{"compound": "Sn2Ta2O7", "space_group": "C2/c", "method": "DFT-r2SCAN", "B_0 [GPa]": 41}
{"compound": "1T-HfTe2", "space_group": "P-3m1", "method": "r2SCAN+D4", "B_0 [GPa]": 25}
{"compound": "K2GdBr5", "space_group": "Pnma", "method": "DFT-r2SCAN", "B_0 [GPa]": 19}
{"compound": "NaCaSnON", "space_group": "R3m", "method": "r2SCAN+rVV10", "B_0 [GPa]": 66}
{"compound": "Gd3Mg2Si3O11N", "space_group": "F222", "method": "DFT-r2SCAN", "B_0 [GPa]": 162}
{"compound": "Ca16Hf15TeO48", "space_group": "P-1", "method": "DFT-PBEsol", "B_0 [GPa]": 163}
{"compound": "NiAuGa", "space_group": "P4mm", "method": "r2SCAN+rVV10", "B_0 [GPa]": 169}
{"compound": "CaMg7O8", "space_group": "Fm-3m", "method": "DFT-r2SCAN", "B_0 [GPa]": 157}